RPBE on rescaled r2SCAN geometries predicts that a suspended (100)-oriented film, 0.45 nm in thickness, of cubic hafnium mononitride (HfN) (Fm-3m) (2-atomic-layer film with current flowing along [011] at 300 K) (remark: not checked against measurements) has a ballistic conductance per width (Fermi level shifted by -0.2 eV) of 7.10 G₀/nm, a ballistic conductance per width (Fermi level shifted by -0.1 eV) of 7.53 G₀/nm, a ballistic conductance per width (Fermi level shifted by +0.1 eV) of 7.19 G₀/nm and a ballistic conductance per width (Fermi level shifted by +0.2 eV) of 7.37 G₀/nm.